{"formula": "Mn₃Fe₅", "sg": "Cmmm, No. 65", "xc": "r2SCAN+SOC", "spin magnetisation [T]": 1.88}